Calculated properties

Co4Te3Se [Pmm2] was studied in r2SCAN+rVV10, where its heat of formation equals -0.1 eV/atom.
Within r2SCAN+rVV10, AgRuF7 [P2_1/m] is found to have a heat of formation of -1.8 eV/atom.